DFT results

When PbZnTe2 (P-4m2) is calculated with PET-MAD-S 1.6 (machine-learned potential), the wavenumber of the lowest-lying optical phonon at the Brillouin zone centre (negative if imaginary) is 31.12 cm^-1.